Calculated properties

a mean-field microkinetic model on RPBE//rev-vdW-DF2 (worse than guessing on published processes) run on thermal atomic layer deposition of Ni on Ni(111) using Ni(tmeda)Cl2 followed by H2O, doses: 10 Pa for 2 s then 100 Pa for 10 s, with 5 s purges, tmeda: tetramethylethylenediamine (remark: this model missed its lab check; the model has no sink for the precursor's carbon, so any that stays limits growth; the precursor may be bound too weakly, as this method favours another spin; unlimited, CVD-like growth from an endless supply of gas, with solid C favoured) finished: net Ni growth per cycle at 400 °C = 1.3 atoms/nm²